DFT results

* tetragonal RhPdCu (space group P4/nmm, no. 129): DFT (r2SCAN) 11 component of the elastic stiffness tensor in Voigt notation 309 GPa, 12 component of the elastic stiffness tensor in Voigt notation 137 GPa, 13 component of the elastic stiffness tensor in Voigt notation 173 GPa, 33 component of the elastic stiffness tensor in Voigt notation 232 GPa, 44 component of the elastic stiffness tensor in Voigt notation 104 GPa, 66 component of the elastic stiffness tensor in Voigt notation 69.0 GPa